DFT results

PBEsol gives titanium tungsten silicide (Ti2WSi2) in P4/mbm, no. 127 (remark: without LO-TO splitting) a maximum zone-center phonon frequency (no LO-TO splitting) of 495 cm^-1.

r2SCAN+rVV10 gives NiCN2 (nickel carbodiimide) in R-3m, no. 166 (-4.5% biaxial strain in (0001), no Poisson relaxation) a magnetization M of 0.00 Bohr magnetons per atom.

LDA gives Ag2CdSiSe4 in I-42m, no. 121 an elastic stiffness constant C33 of 80.51 GPa, an elastic stiffness constant C44 of 13.88 GPa, a Poisson's ratio (Hill) of 0.411, a v_L (polycrystal) of 3.819 km s⁻¹, a transverse wave speed c_T in a polycrystalline solid of 1.484 km s⁻¹ and a Debye temperature (elastic) of 172.0 K.

r²SCAN predicts that intermetallic Mg4Rh3Ir in R-3m, no. 166 has an e-ph resistivity at 300 K (I ∥ ab) of 5.064 μΩ-cm, a phonon resistivity ρ_ph parallel to c at T = 300 K of 5.328 μΩ-cm, an EPC constant λ of 0.207 and a mean free path of electrons at 300 K of 16.22 nm.

rVV10 predicts that Zr3S3SeTe2 in Cm, no. 8 ((001)-plane biaxial strain: +3%) has an electronic DOS in a window of about ±0.2 eV centered on the Fermi energy of 0.492 states/eV per atom, an E_strain of 18.44 meV/atom and a ⟨σ_∥⟩ (tension positive) of 3.477 GPa.

r²SCAN predicts that copper hafnium arsenide (Cu2HfAs2) in P-3m1, no. 164 has a ΔH_f of -0.51 eV atom⁻¹.

HSE06 gives Hf3NbCN3 in Amm2 a volume per atom of 11.5 A^3/atom.

PBEsol predicts that intermetallic RuNi in P3m1, no. 156 has a volume per atom of 12.1 A^3/atom.